| Formula | System | Theory | Bader atomic charge of Zr [e] | Total Bader charge of the ligands [e] | Outward relaxation of the Zr atom [Å] | Shortest bond length between the Zr atom and the surface [Å] | Residual coordination number of the Zr atom to the surface |
|---|---|---|---|---|---|---|---|
| (-111) crystal plane of beta-phase ZrF₄, as a surface | top Zr atom (originally bonded to 6 F) carrying 4 C2H5 (the surface has 4 F fewer), simulation cell with a 1.80 nm² cross-section parallel to the surface | r²SCAN+rVV10 | 2.30 | -1.81 | 1.66 | 2.16 | 2 |